Computed values

Crystal, Symmetry, System, Method, Remark, Result
Sn4S5Se3, P3m1, +2% biaxial strain in the (0001) plane, PBE+D3(BJ), -, cell parameter a 3.800 Å; unit cell dimension c 23.18 Å; theoretical density 4.994 g/cm3; average distance from each atom to its closest neighbor 2.652 Å; shortest Se–neighbor distance in the first coordination shell 2.709 Å; longest center-to-vertex distance in the Se coordination polyhedron 2.718 Å
NiCoFe2, #166, -, LAK, -, net magnetic moment μ 2.03 Bohr magnetons per atom
SiGe7, #215, "biaxially strained by +1.6% in the (111) plane, cell otherwise fixed", GGA-PBEsol, without LO-TO splitting, maximum zone-center phonon frequency (no LO-TO splitting) 367 cm-1
GaInSe3, #155, -, DFT-LDA, doubtful, mean density of states in a window of roughly ±0.2 eV centred on E_F 0.032 states/eV per atom